Task: estimate the rev-vdW-DF2//r2SCAN+rVV10 result for the reaction O-[C4H12NSi]* + Hf(NO3)4 → O-Hf(NO3)3* + [C4H12NSi]NO3 at a full inhibitor layer of bis(dimethylamino)dimethylsilane (bound by SiMe2(NMe2)2 + H* → SiC4H12N* + C2H7N; 1.7 per nm²) on a-HfO₂ (6.7 OH/nm²) (1.19 nm² supercell) (remark: not checked against measurements; an unconfirmed saddle; one patch of a glass that a learned potential made).
Answer: ΔE‡ relative to the separated reactants 1.43 eV and activation barrier relative to the adsorbed state 1.89 eV

Task: estimate the transition-state theory on r2SCAN+rVV10 result for the reaction O-[C3H9Si]* + Al(iBu)3 → O-Al(iBu)2* + [C3H9Si]iBu (Al(iBu)3 = triisobutylaluminium) at a full inhibitor layer of (dimethylamino)trimethylsilane (bound by SiMe3(NMe2) + H* → SiC3H9* + C2H7N; 2.8 per nm²) on a-SiO₂ (4.1 OH/nm²) (1.45 nm² supercell, gas pressure 10 Pa) (remark: not checked against measurements; from a constrained structure, not a true saddle; one patch of a glass that a learned potential made; the slab has a lower form; with estimated vibrations).
Answer: log10 of the site-normalised net rate (s⁻¹) at 150 °C, parallel reactions not considered -22.6, log10 of the site-normalised net rate (s⁻¹) at 250 °C, parallel reactions not considered -19.0 and log10 of the site-normalised net rate (s⁻¹) at 350 °C, parallel reactions not considered -16.5

Q: What does optB88-vdW//r2SCAN+rVV10 give for the reaction MoCl5 → MoCl4* + Cl* at a full inhibitor layer of octylphosphonic acid (bound by OctPO3H2 → PC8H18O3* + ½ H2; 5.0 per nm²), less one molecule per cell, on pristine (100) surface of TiN (1.78 nm² supercell) (remark: not checked against measurements; an unconfirmed saddle; the adsorbed precursor is ionized, so this holds only at about one per cell)?
A: The activation barrier relative to the adsorbed state is 0.57 eV.

Q: What does optB88-vdW//r2SCAN+rVV10 give for the reaction [C5H7O2]* + MoF6 → F* + [C5H7O2]MoF5* at a full inhibitor layer of acetylacetone (enol) (bound by Hacac → C5H7O2* + ½ H2; 3.3 per nm²) on bare Mo(110) slab (1.54 nm² supercell) (remark: not checked against measurements)?
A: The ΔE‡ relative to the separated reactants is 1.27 eV and the reaction energy to the adsorbed products, relative to the separated reactants is -0.74 eV.